crystal	space group	system	theory	remark	result
monoclinic ordered HfS0.5SeTe0.5	Cm	2D form, 1 layer	DFT-LDA	doubtful: differences from other cells or methods may come from unequal k-meshes, smearings or other settings	density of states within about 0.2 eV of the Fermi level 0.104 states/eV per atom
diamond (carbon)	-	(110) surface, 6.3 Å film, hydrogen-capped	r2SCAN meta-GGA	-	ionization energy 3.35 eV